DFT results

PBEsol predicts that monoclinic Al4CuGdGe2 (No. 12) has a volume of 18.6 Å³/atom.

MS-B86bl gives a neutral Ag-on-Au antisite in Pd5Au2Ag (Pbam) (32-atom cell) a density of states within about 0.4 eV of the Fermi level of 1.071 states/eV per atom.

HLE16 predicts that monoclinic CdPb3SSe3 (No. 8) has a calculated smallest direct gap of 1.866 eV.

WC predicts that tetragonal Co2Si3W (No. 115) has a calculated gap between filled and empty levels of 0.094 eV.